First-principles data

Task: estimate the PBE result for the (010) surface of NiAgAl2 (space group C2/m) (7.1 Å film).
Answer: DOS within ~0.2 eV of E$_F$ 0.664 states/eV per atom